Calculated properties

amorphous Ta2O5, reaction Ta-O + HF → Ta-F + H-O of one molecule with one Ta-O bond, lowest found in a search over such bonds | PBE0-D3(BJ) on r²SCAN+rVV10 geometries (remark: barely checked against measurements; a learned potential made the glass; probably about 0.2 eV too low, to judge by coupled cluster on molecules; the search is unsure in glasses with a metal; the molecule may have easier ways to react; the attacked bond doesn't fully break) | energy of the activated complex relative to the free gas and the bare glass: -0.18 eV
amorphous Si<sub>3</sub>N<sub>4</sub> film surface with NH<sub>2</sub> and NH site densities of 4.3 and 4.3 nm⁻², respectively, reaction N-H* + Hf(NMe2)4 → N-Hf(NMe2)3* + HNMe2 (Hf(NMe2)4 = tetrakis(dimethylamido)hafnium) at a full inhibitor layer of butyltrihydroxysilane (bound by Si(nBu)(OH)3 + NH2* → SiC4H11O3* + NH3; 3.4 per nm²), in-plane cell area 1.16 nm², pressure of the gas 10 Pa | transition-state theory on HSE06-D3(BJ)//r²SCAN+rVV10 (remark: not checked against measurements; from a constrained structure, not a true saddle; its edge-sharing tetrahedra may be unusually reactive; one patch of a glass that a learned potential made; the slab has a lower form; with estimated vibrations) | log10 k<sub>fwd</sub> (k<sub>fwd</sub> in s⁻¹, adsorbed reactant) at 250 °C: -59.7
gas-phase dissociative ionization e⁻ + SiEtCl → SiEt⁺ + Cl + 2 e⁻ | r²SCAN-D4//ωB97X-D3(BJ) (remark: not checked against measurements) | thermodynamic threshold energy at 0 K: 11.37 eV
the gas-phase reaction TaCl4(OCH2CF3) → TaCl4 + OCH2CF3 | r²SCAN-D4//PBE0-D3(BJ) (remark: not checked against measurements) | bond dissociation enthalpy, ΔH_298: 376.3 kJ/mol
ZnO:Y (P63mc, [Y] = 1.2×10²¹ cm⁻³, 2.78% of Zn sites), periodically repeated neutral dopants, lattice constants fixed at the undoped r2SCAN values, no SOC | HSE06 on r²SCAN geometries (remark: not checked against measurements) | number of free electrons donated by each dopant atom: 1 | calculated band gap E<sub>g</sub> of the undoped host: 2.514 eV
Ru(cyclo-CCH<sub>2</sub>CH<sub>2</sub>CHCHCH<sub>2</sub>CH<sub>2</sub>CH)(CO)<sub>3</sub>* → Ru(CO)<sub>3</sub>* + cyclo-CCH<sub>2</sub>CH<sub>2</sub>CHCHCH<sub>2</sub>CH<sub>2</sub>CH* on Ru(0001) | harmonic transition-state theory on RPBE//rev-vdW-DF2 (remark: a ligand is bound by another atom than usual; the saddle is mainly another motion than the bond's breaking) | log10(k<sub>f</sub>/s⁻¹) at 200 °C: 11.9 | log10(k<sub>f</sub>/s⁻¹) at 300 °C: 12.0 | log10(k<sub>f</sub>/s⁻¹) at 400 °C: 12.0
wurtzite ZnO (space group P63mc), K on Zn's site, net spin 1 μB at charge 0 and 0 μB at charge -1 | HISS + one-dimensional multiphonon theory with HSE06 coupling (remark: near or past the s-wave limit, so it only shows fast capture; such values missed their lab check badly, and real capture can be far faster) | direct multiphonon-emission cross section for valence-band hole capture at 300 K, q = -1: 5.6e-13 cm²
Al(CH<sub>3</sub>)<sub>2</sub>Cl<sub>2</sub>* + Cu* -> Al(CH<sub>3</sub>)Cl<sub>2</sub>* + Cu(CH<sub>3</sub>)* step on the Al-terminated θ-CuAl<sub>2</sub>(001) slab | r²SCAN+rVV10//rev-vdW-DF2 (remark: the same calculation in rev-vdW-DF2 missed its lab check; the surface itself rearranges) | transition-state energy relative to the separately adsorbed reactants: 1.26 eV
an interstitial O2 molecule in amorphous In-Zn oxide (In:Zn = 5:1), at a site beside a void where it rests at charge 0 as a triplet O2 molecule, with O bonded to no metal, and O bonded to no metal | HISS (remark: a learned potential made the glass; not checked against measurements, and a related check on crystals missed; one site in one model; includes a lasting rearrangement of the glass) | correlation energy U: 0.24 eV
SOCl<sub>2</sub>/Si(100)-(2×1)-Cl (one Cl bonded to each dimer atom), molecularly adsorbed at 0.85 per nm² | r²SCAN+rVV10 (remark: not checked against measurements; at best metastable, as a reacted form is lower in r2SCAN+rVV10) | binding energy to the surface (negative if bound): -0.30 eV
α-cristobalite SiO<sub>2</sub>(101) surface with 4.9 single silanol groups per nm², band of the antisymmetric Mo-Cl stretch of Cl bonded to Mo (one mode per cell) at the reacting site after the step O-MoCl4* + H2O → O-MoCl3(OH)* + HCl (earlier: MoCl5 binds at O-H and loses Cl as HCl), 1.6 nm² supercell | r²SCAN+rVV10 (remark: the product may have lower forms; less sure, as it couples to atoms that were held) | contribution of the assigned motion to the band: 73 %
unsupported (001) nanosheet comprising 6 cationic layers of orthorhombic Pca21-ZrO<sub>2</sub>, c as the polar axis, 1×2 supercell of area 53 Å², positive and negative faces capped with 2 OH⁻ and 2 H⁺ respectively, 1 Zr replaced by Si in the cation layer nearest the negative face | r²SCAN on r²SCAN+rVV10 geometries (remark: not checked against measurements) | solution energy with α-cristobalite consumed and monoclinic ZrO<sub>2</sub> released: -0.637 eV per Si